First-principles data

| Formula | Space group | Method | Result |
|---|---|---|---|
| PtPdSb4 | Imma | DFT (r2SCAN) | formation energy per atom -0.24 eV atom⁻¹ |
| gallium aluminum arsenide GaAlAs<sub>2</sub> | P3m1 | TASK | calculated smallest valence-to-conduction band gap at the same k-point 1.796 eV |